formula, space group, system, method, remark, result
V2B3, "Cmcm, no. 63", +2% isotropic strain within the (001) plane, MACE-MPA-0 (machine-learned potential), -, softest optical mode frequency at q = 0 (negative if unstable) 155.0 1/cm
In2Se, P-3m1, -, PBEsol, -, softest optical mode frequency at q = 0 (negative if unstable) 84.91 1/cm
CsClF6, "R-3m, no. 166", uniaxial [11-20] strain of -1%, PBEsol, -, softest optical mode frequency at q = 0 (negative if unstable) 34.56 1/cm; ε∞ (isotropic average) 2.333; isotropically averaged refractive index n(λ → ∞) 1.528
Co3Ga, Fm-3m, -, PBEsol, doubtful, softest optical mode frequency at q = 0 (negative if unstable) 213.1 1/cm